Computed values

La₂SmInSbAs₂ (space group P4/nmm), (0 0 1) surface, slab: large; BEEF-vdW, on RPBE's structures; adsorption energy ΔE_H calculated with the BEEF-vdW functional 0.86 eV; CO adsorption energy (BEEF-vdW) -0.55 eV; BEEF-vdW adsorption energy of H relative to that of CO 1.41 eV
Na2Ra3HgAs2S2 (space group P-3m1); hybrid DFT (HSE06); calculated lowest direct bandgap 1.74 eV; calculated E_g (with SOC) 1.50 eV
KTi3N4 (space group P3m1); DFT (r2SCAN); mean atomic volume 11.2 Å³/atom
FePd₆Cu (space group Fm-3m), (3 1 1) surface; DFT (r2SCAN); surface energy per unit area 1.76 J/m²
Ni2NbBO6 (space group Pnma); r2SCAN+U; density 5.38 g cm⁻³; energy relative to the most stable decomposition products -14 meV atom⁻¹
Mg₆NbSb₂N₉ (space group C2/m); r2SCAN+rVV10; E-modulus 326 GPa
ThCd₁₆Ge₁₅As₃₂ (space group P-4); HSEsol; calculated energy gap 0.62 eV
CsCaIBr₂ (space group I4/mcm); r2SCAN0; ΔE_f -2.20 eV/atom